Computed values

With HSE06 + Boltzmann transport with a constant mean free path, we obtain for As1 La1 N1 Ni2 (#63) (r2SCAN-relaxed structure, a < c < b) (remark: the same calculation in r2SCAN missed its lab check) an apparent carrier concentration from the magnitude of the mean Hall coefficient at 295 K of 2.03 ×10²² cm⁻³ and a Hall mobility per nm of mean free path at 295 K of 1.90 cm² V⁻¹ s⁻¹.